Simulation summary

1. tetragonal CaZn3Al4 in P4/mmm: PET-MAD-S 1.6 (machine-learned potential) C44 53.35 GPa, Voigt-Reuss-Hill Poisson ratio ν_VRH 0.241, polycrystalline longitudinal sound velocity 5.736 km s⁻¹, S-wave velocity of the polycrystalline material 3.350 km s⁻¹, θD from elastic constants 419.4 K